DFT results

compound & space group & system & theory & remark & result \\
\hline
ScOsGe & P$\bar{6}$2m & neutral osmium-on-germanium antisite defect (OsGe) (next to 6 Os and 3 Sc), 27-atom simulation cell, with respect to the elemental phases & HSE06 & doubtful: it includes the strain energy of another functional's geometry & defect formation energy 3.41 eV \\
UAu$_2$Al$_2$ (110) & Cmme & 4.3 Å slab & HSE03 & not the ground state & total magnetic moment per atom 0.69 μB per atom \\